First-principles data

r2SCAN + SOC gives orthorhombic La1 Li1 S3 Sr1 (#62) a spin splitting of the valence band of 0.00 meV, a linear-in-k valence-band spin-splitting parameter of 0.00 eV Å, a CB spin splitting of 0.00 meV and a spin-splitting coefficient α$_{CB}$ of 0.00 eV Å. r2SCAN + SOC predicts that rhombohedral Cd1 S2 Zn1 (#160) has a spin splitting of the valence band of 0.00 meV and a CB spin splitting of 0.00 meV. r2SCAN + SOC predicts that triclinic C$_{20}$H$_{14}$CdN$_{16}$S$_2$ (#2) has a spin splitting of the valence band of 0.00 meV, a linear-in-k valence-band spin-splitting parameter of 0.00 eV Å, a CB spin splitting of 0.00 meV and a spin-splitting coefficient α$_{CB}$ of 0.00 eV Å. r2SCAN + SOC predicts that rhombohedral Ca2 I6 Pb1 (#166) has a spin splitting of the valence band of 0.00 meV, a linear-in-k valence-band spin-splitting parameter of 0.00 eV Å, a CB spin splitting of 0.00 meV and a spin-splitting coefficient α$_{CB}$ of 0.00 eV Å. r2SCAN + SOC predicts that monoclinic Si1 Ta2 Te4 (#14) has a spin splitting of the valence band of 0.00 meV, a linear-in-k valence-band spin-splitting parameter of 0.00 eV Å, a CB spin splitting of 0.00 meV and a spin-splitting coefficient α$_{CB}$ of 0.00 eV Å. r2SCAN + SOC gives triclinic C$_6$H$_5$K$_2$NaO$_7$ (#2) a spin splitting of the valence band of 0.00 meV, a linear-in-k valence-band spin-splitting parameter of 0.00 eV Å, a CB spin splitting of 0.00 meV and a spin-splitting coefficient α$_{CB}$ of 0.00 eV Å. r2SCAN + SOC predicts that monoclinic Cl1 Rb1 Te2 Th1 (#11) has a spin splitting of the valence band of 0.00 meV, a linear-in-k valence-band spin-splitting parameter of 0.00 eV Å, a CB spin splitting of 0.00 meV and a spin-splitting coefficient α$_{CB}$ of 0.00 eV Å. r2SCAN + SOC predicts that ZnAl2Se4 (Fd-3m) has a spin splitting of the valence band of 0.00 meV, a linear-in-k valence-band spin-splitting parameter of 0.00 eV Å, a CB spin splitting of 0.00 meV and a spin-splitting coefficient α$_{CB}$ of 0.00 eV Å. r2SCAN + SOC predicts that monoclinic Br5 In1 Pb2 (#14) has a spin splitting of the valence band of 0.00 meV, a linear-in-k valence-band spin-splitting parameter of 0.00 eV Å, a CB spin splitting of 0.00 meV and a spin-splitting coefficient α$_{CB}$ of 0.00 eV Å. r2SCAN + SOC gives K2LiScCl6 (P21/c) a spin splitting of the valence band of 0.00 meV, a linear-in-k valence-band spin-splitting parameter of 0.00 eV Å, a CB spin splitting of 0.00 meV and a spin-splitting coefficient α$_{CB}$ of 0.00 eV Å. r2SCAN + SOC gives monoclinic Hf1 O7 Si2 Sn1 (#5) a spin splitting of the valence band of 0.00 meV, a CB spin splitting of 2 meV and a spin-splitting coefficient α$_{CB}$ of 0.08 eV Å. r2SCAN + SOC predicts that triclinic O12 S3 Sn2 (#2) has a spin splitting of the valence band of 0.00 meV, a linear-in-k valence-band spin-splitting parameter of 0.00 eV Å, a CB spin splitting of 0.00 meV and a spin-splitting coefficient α$_{CB}$ of 0.00 eV Å. r2SCAN + SOC predicts that triclinic C$_9$H$_{13}$N$_5$O$_3$ (#2) has a spin splitting of the valence band of 0.00 meV, a linear-in-k valence-band spin-splitting parameter of 0.00 eV Å, a CB spin splitting of 0.00 meV and a spin-splitting coefficient α$_{CB}$ of 0.00 eV Å. r2SCAN + SOC gives Ba3ZnON2 (P4/mmm) a spin splitting of the valence band of 0.00 meV, a linear-in-k valence-band spin-splitting parameter of 0.00 eV Å, a CB spin splitting of 0.00 meV and a spin-splitting coefficient α$_{CB}$ of 0.00 eV Å. r2SCAN + SOC gives rhombohedral Nb2 O15 Sr4 Ti3 (#166) a spin splitting of the valence band of 0.00 meV, a linear-in-k valence-band spin-splitting parameter of 0.00 eV Å, a CB split-off energy of 0.067 eV, a CB spin splitting of 0.00 meV and a spin-splitting coefficient α$_{CB}$ of 0.00 eV Å. r2SCAN + SOC predicts that tetragonal Ag1 Ba2 Cu1 F2 Se2 (#115) has a spin splitting of the valence band of 0.00 meV and a CB spin splitting of 0.00 meV.